DFT results

Formula	Symmetry	System	Theory	Result
ScInN2	P3m1	at 12 GPa	HSE06	calculated smallest direct gap 2.089 eV
cubic CuInPtTi	F$\bar{4}$3m, #216	-	HSE06	volume 15.8 Å³/atom